Simulation summary

beta-MoB2 [R-3m] by isotropic Eliashberg theory in PBEsol => superconducting transition temperature from isotropic Eliashberg theory 0.4 K
Cl3MgRb [P63/mmc] by r²SCAN+rVV10 => enthalpy of formation -2.30 eV atom⁻¹
CaH8Mg3Ni2 [C2/c] by r²SCAN+rVV10 => mh* along the lightest direction 1.04 m_0, highest hole effective mass in any crystal direction 3.71 m_0, hole DOS mass 4.34 m_0, energy separation to the next band at the valence band maximum 0.37 eV, smallest energy separation to the next band among states near the valence band maximum 0.00 eV, depth of the highest opposite-spin valence state below the valence band maximum 0.00 eV
Cu8Mg9NiSn9 [P31m] by GGA-PBEsol => magnetization M 0.00 μB per atom
LiNaS2Zn [I-4m2] by r2SCAN meta-GGA => volumetric mass density 2.82 g cm⁻³, cohesive energy 3.19 eV atom⁻¹; vs experimental value: LiNaS2Zn (P-3m1): density = 2.885 g/cm³ (calculated from X-ray cell)
AsLiSe2 [Cc] by the Wannier-Mott model (on r²SCAN's masses and permittivity) => Wannier-Mott exciton radius 20.6 Å, exciton binding energy in the hydrogenic Wannier model 0.038 eV
BaCl3Li [Cmcm] by r2SCAN meta-GGA => optical dielectric constant 2.99, min ω_opt(Γ) -116 1/cm, maximum phonon frequency ω_max at Γ (with NAC) 347 1/cm
Cu2I2KSr2 [P-6m2] by r2SCAN meta-GGA => volumetric mass density 4.33 g cm⁻³, energy above the lowest-energy combination of other phases 31 meV/atom, cohesive energy 3.04 eV atom⁻¹, density of states at the Fermi level 0.30 per eV per atom
pyrite-type SnO2 [Pa-3] by HSE06 hybrid DFT => calculated minimum direct band gap 2.68 eV; vs experimental value: SnO2 (tetragonal, P42/mnm): band gap = 3.6 eV
Li2AgBr3 [P-3m1] by r2SCAN meta-GGA => magnetization M 0.00 μB per atom
B2SSe [R3m] by r²SCAN, averaged at 300 K => average hole effective mass 0.70 m_0
Ag2Te6Tl3 [I4/mmm] by r²SCAN+rVV10 => magnetization M 0.00 μB per atom